Calculations on Al4PtSi in P4/mmm, #123 with LDA yield an E_f of -0.5 eV/atom.